DFT results

## 2H-PbI2 in P-3m1
DFT (LDA) results
conduction-band effective mass: 0.28 m_e